compound & case & functional & remark & result \\
\hline
wurtzite GaN with 8.33% Mg and 8.33% Ti on the cation sublattice & no applied stress, one SQS realization with cell contents Ga₄₀Mg₄Ti₄N₄₈ & r2SCAN+rVV10 & - & effective coordination number of Ga 4.0; d_mean(Ga), bond length 1.945 Å; effective coordination number of Mg 4.0; d_mean(Mg), bond length 2.045 Å; effective coordination number of Ti 4.0; d_mean(Ti), bond length 1.928 Å \\
rutile-type TiO₂ with 2 substitutional Ga on the Ti sublattice and 1 vacancy on the O sublattice per 16-formula-unit cell & most stable configuration found, cell and ions fully relaxed, Cm symmetry & r2SCAN+rVV10 & not checked against measurements & effective coordination number of Ga 5.4; maximum Ga displacement from the ideal position 0.30 Å; maximum O displacement from the ideal position 0.18 Å \\
GaN:Sc (8.33 cat%), layered hexagonal structure with the layers fixed flat & in-plane lattice fixed to that of wurtzite (0001) at +1% biaxial strain, one Ga₄₄Sc₄N₄₈ special quasirandom structure & r2SCAN+rVV10 & - & effective coordination number of Ga 3.1; d_mean(Ga), bond length 1.865 Å; effective coordination number of Sc 4.2; d_mean(Sc), bond length 2.056 Å; effective coordination number of N 3.1; d_mean(N), bond length 1.875 Å \\
zinc blende GaN with As on 8.33% of the anion sites & stress-free, Ga48N44As4 cell & r2SCAN+rVV10 & - & effective coordination number of Ga 3.8; d_mean(Ga), bond length 1.970 Å; effective coordination number of N 4.0; d_mean(N), bond length 1.961 Å; effective coordination number of As 4.0; d_mean(As), bond length 2.293 Å \\